Mg2RuSn (space group P63/mmc); r2SCAN; volume 19.3 Å³/atom